DFT results

Calculations on rhombohedral B₂H₈RbTl in R3̄m with DFT (r2SCAN) yield a me* of 1.10 m_0.

Calculations on cubic Cr₂MgTe₄ in Fd3̄m with r²SCAN+rVV10 yield a me* of 0.61 m_0.

With r²SCAN+rVV10, we obtain for monoclinic diyttrium triselenide in C2/c a me* of 0.43 m_0.

With DFT (r2SCAN), we obtain for Na3Mn2TaSe6 in C2/m a me* of 0.90 m_0.